Simulation summary

## Na2BiSb [#19]
r2SCAN+rVV10 results
enthalpy of formation: -0.4 eV per atom

## ScZrGe2 [#26]
DFT (r2SCAN) results
density: 6.18 g/cm³
energy above the convex hull of competing phases: 15 meV atom⁻¹
atomization energy per atom: 5.24 eV per atom
electronic DOS g(E_F): 0.38 per eV per atom

## MnNiAs [#62]
DFT (r2SCAN) results
maximum atomic magnetic moment μ_max: 3.92 μ_B
saturation magnetization: 1.12 T
spin polarization ratio at the Fermi energy (absolute value): 78 %
magnetic energy difference ΔE = E_other − E_FM (lowest-energy other order): 9 meV per magnetic atom

## Ba2NCl [R-3m]
DFT (r2SCAN) results
net magnetic moment μ: 0.0 Bohr magnetons per atom

## Dy5Tl4 [Cmce]
DFT (PBE) results
remark: 4f moments left out
net magnetic moment μ: 0.0 Bohr magnetons per atom

## K4Te2(CO3) [#164]
DFT (r2SCAN) results
high-frequency dielectric constant ε_∞ (r2SCAN): 3.11

## Ni(CN)2 [#42]
DFT (r2SCAN) results
enthalpy of formation: 0.3 eV per atom
measured: Ni(CN)2 (phase not stated): formation enthalpy 30.5 kcal/mol, or 0.265 eV/atom (298 K, precipitated)

## Li8ZrO6 [#148]
DFT (r2SCAN) results
density: 3.04 g/cm³
energy above the convex hull of competing phases: -2 meV atom⁻¹
atomization energy per atom: 4.74 eV per atom
measured: density 2.99 g/cm³